DFT results

| crystal | space group | system | theory | result |
|---|---|---|---|---|
| ordered Ba0.5Ca0.5Zn2 | Immm, No. 71 | - | r²SCAN | bare Drude plasma energy 4.53 eV; smallest principal value of unscreened ħω_p 3.60 eV; first (lowest) plasmon energy 10.08 eV; localized surface plasmon resonance quality factor −ε1/ε2 at 633 nm 1.5; solar-weighted absorptance of an optically thick sample 29 %; visible light transmittance of a 10 nm film 45 % |
| Rb2SrCdF6 | Fm-3m | - | r²SCAN with spin–orbit coupling | magnitude of the valence-band spin splitting 0.00 meV; VB spin-splitting coefficient α 0.00 eV Å; conduction-electron spin splitting 0.00 meV; conduction band spin splitting parameter αc 0.00 eV Å |
| Br4KTlZn | P2_1/m, No. 11 | - | HSE06 | computed energy gap 4.76 eV |
| Dy2K3O6Pm | C2/m, No. 12 | - | r²SCAN | energy separation ΔE to the next valence band 0.00 eV |
| CoRuSe2 | P-4m2, No. 115 | - | r²SCAN+rVV10 | imaginary part of the dielectric constant due to interband transitions at 0.5 eV 8.2; imaginary part of the dielectric constant due to interband transitions at 0.75 eV 8.0; imaginary part of the dielectric constant due to interband transitions at 1 eV 12; imaginary part of the dielectric constant due to interband transitions at 1.25 eV 17; imaginary part of the dielectric constant due to interband transitions at 1.5 eV 22; imaginary part of the dielectric constant due to interband transitions at 2 eV 15 |
| GeSr2Zn3 | Pmm2, No. 25 | - | r²SCAN | 450 nm reflectance 32 %; 550 nm reflectance 50 %; 633 nm reflectance 53 %; 650 nm reflectance 54 % |
| Ag2CuNiO4 | P2/m, No. 10 | - | r²SCAN+U | on-site magnetic moment m_Cu 0.98 μ_B; on-site magnetic moment m_Ni -1.26 μ_B |
| Bi2VY6 | P-62m, No. 189 | - | r²SCAN+rVV10 | mean Bader basin volume V_Bader of Y 21.4 Å3; mean Bader basin volume V_Bader of V 43.0 Å3; mean Bader basin volume V_Bader of Bi 45.1 Å3 |
| IrMg4Sr | Pmma, No. 51 | - | r²SCAN | imaginary part of the dielectric constant due to interband transitions at 3 eV 8.4; imaginary part of the dielectric constant due to interband transitions at 5 eV 3.3 |
| cubic BaSi2 | - | - | r²SCAN | zz component of the Ba electric-field-gradient tensor in its principal axis system 3.08 ×10²¹ V/m²; (Vxx − Vyy)/Vzz at the Ba site 0.00; Ba quadrupolar coupling constant CQ (absolute value) 17.6 MHz; highest Ba NQR frequency 8.78 MHz; zz component of the Si electric-field-gradient tensor in its principal axis system -4.79 ×10²¹ V/m²; (Vxx − Vyy)/Vzz at the Si site 0.00 |
| C16H9NO6 | Pc, No. 7 | - | r²SCAN+rVV10 | minimum H–O interatomic distance 1.01 angstrom; minimum C–H interatomic distance 1.08 angstrom; minimum C–O interatomic distance 1.21 angstrom; minimum O–N interatomic distance 1.23 angstrom; nearest-neighbour spacing d(C–C) 1.38 angstrom |
| MoNiZr2 | P4/mmm, No. 123 | - | r²SCAN | average volume per atom 17.5 Å³ per atom |
| GeIn3La3Rh2 | P-62m, No. 189 | - | r²SCAN | minimum In–Ge interatomic distance 2.91 angstrom; minimum Rh–In interatomic distance 2.91 angstrom; minimum La–Rh interatomic distance 3.14 angstrom |
| Ti2V | P2_1/m, No. 11 | - | r²SCAN | per-atom electron population of the occupied Ti(3d) states 3.0; centroid of the occupied Ti 3d PDOS (EF = 0) -1.31 eV; per-atom electron population of the occupied V(3d) states 3.9; centroid of the occupied V 3d PDOS (EF = 0) -1.40 eV |
| GeRhRuSc | F-43m, No. 216 | - | r²SCAN | bare Drude plasma energy 1.82 eV; first (lowest) plasmon energy 15.85 eV; solar-weighted absorptance of an optically thick sample 50 %; visible light transmittance of a 10 nm film 22 %; mean imaginary part of the interband dielectric function from 800 to 2500 nm 23 |
| Cs5LiSb2 | P63/mmc | 121Sb Mössbauer spectrum | r²SCAN+rVV10 | antimony isomer shift referenced to InSb 0.80 mm/s; antimony nuclear quadrupole coupling e²Qq 0.14 mm/s; zz component of the Sb electric-field-gradient tensor in its principal axis system -0.31 ×10²¹ V/m²; (Vxx − Vyy)/Vzz at the Sb site 0.00 |